We ran GGA-PBEsol on the rhombohedral Cd3MgS2Se2(11-20) surface (space group R3m) (6.3 Å film) and found that its valence band maximum below the vacuum level is 5.80 eV.

We ran MACE-MPA-0 (machine-learned potential) on a sulfur-for-oxygen substitution (site 1 of 4) in wadsleyite-type Zn2SiO4 (1 in 16) and found that its substitution energy is 4.42 eV.

We ran PBEsol+DMFT on tetragonal Fe5V2 (space group I4/mmm) and found that its max. long-lived d moment (PM state) is 2.033 μB and its largest instantaneous d-shell magnetic moment is 2.453 μB.

When an aluminum-for-gallium substitution in rhombohedral Ga4Mn (space group R-3m) (1 in 24) is calculated with GGA-PBEsol, the lattice constant a is 7.801 Å, the lattice parameter c is 4.782 Å, the average distance from the impurity site to the 2 nearest atoms is 2.399 Å and the lattice volume change on a per-atom basis is 0.056 %.

When the monoclinic Ni4Pd3Co2(110) surface (space group C2/m) (10.2 Å film) is calculated with GGA-PBEsol, the vacuum work function is 4.73 eV.

When a boron-for-carbon substitution (next to 1 Si and 3 W) in trigonal WNbSi2C4 (space group P3m1) (1 in 16) is calculated with AM05, the mean density of states in a window of roughly ±0.4 eV centred on EF is 0.364 states/eV per atom.

We ran LDA on a sheet of Mg2Al2Se3Te2 (space group P-3m1) (1 layer) and found that its orientationally averaged effective hole mass (harmonic average) is 0.593 m_0.

We ran r2SCAN+rVV10 on the tetragonal NiPtTa4(101) surface (space group P4/mcc) (5.9 Å film) and found that its surface energy σ is 3.10 J m⁻².

When monoclinic Bi7SbS12 (space group Pm) is calculated with MS1 (remark: doubtful: it includes the strain energy of another functional's geometry), the mixing enthalpy with respect to Pnma Sb2S3 and Pnma Bi2S3 is 1.378 meV per atom.

We ran HSE on the tetragonal RhNb2(100) surface (space group I4/mcm) (9.3 Å film) and found that its vacuum work function is 3.81 eV.

We ran HSE on an indium-for-tin substitution in tetragonal SnAg2BeS4 (space group I-4) (1 in 4) (remark: doubtful: it includes the strain energy of another functional's geometry) and found that its substitution energy is 0.73 eV.

When a fluorine-for-oxygen substitution (site 1 of 3) in orthorhombic Ga2SrO4 (space group Ama2) (1 in 24) is calculated with HSE, the calculated largest spacing between adjacent energy levels near the Fermi level is 4.239 eV and the calculated energy gap between occupied and unoccupied states is 0.000 eV. Experimentally, undoped Ga2SrO4 (phase not stated) has an optical gap of 4.7 eV (optical absorption).